Calculated properties

Formula; Case; Theory; Hole conductivity effective mass (directional harmonic mean) [m₀]
Pt2TiTe2Se4; two-dimensional (2D) nanosheet; revPBE; 0.503